Computed values

When the initial uptake of tetrakis(dimethylamido)hafnium after the inhibitor trimethoxy(propyl)silane (100 Pa; a layer with a one-molecule gap in each cell wherever it stays) on bare W(110) vs. a-HfO$_{2}$ (6.7 OH/nm²) (p$_{precursor}$ = 10 Pa) is calculated with transition-state theory on optB88-vdW//r2SCAN+rVV10 (no better than guessing on published processes) (remark: r2SCAN+rVV10 missed its lab check on sticking probabilities; first steps on ideal surfaces, not a film's selectivity; one patch of a glass that a learned potential made; the limits are for a further step that takes 1 s or no time; this approach missed its lab check on selectivity), the lower limit of log10 of the uptake rate on W(110) over that on HfO2 (150 °C) is 2.5 and the upper limit of log10 of the uptake rate on W(110) over that on HfO2 (150 °C) is 7.7.